Calculated properties

- ThZrN2Te (space group P21/m): r2SCAN + SOC valence-band spin-splitting energy 0.00 meV, valence-band spin-splitting constant 0.00 eV Å, conduction-band spin splitting 0.00 meV, linear spin-splitting coefficient of the conduction band 0.00 eV Å
- orthorhombic GdPd2Ge (space group Pnma): DFT (r2SCAN) elastic stiffness constant C11 163 GPa, elastic stiffness constant C12 104 GPa, elastic stiffness constant C13 99.2 GPa, elastic stiffness constant C22 205 GPa, elastic stiffness constant C23 90.7 GPa, elastic stiffness constant C33 163 GPa
- tetragonal Zr4RuRh (space group P4/mmm): DFT (r2SCAN) elastic stiffness constant C11 255 GPa, elastic stiffness constant C12 95.4 GPa, elastic stiffness constant C13 96.7 GPa, elastic stiffness constant C33 201 GPa, elastic stiffness constant C44 62.0 GPa, elastic stiffness constant C66 51.2 GPa
- triclinic CsAuI6 (space group P-1): r2SCAN+rVV10 NN Au–I separation 2.66 Å, distance between nearest iodine atoms 2.81 Å, NN Cs–I separation 3.82 Å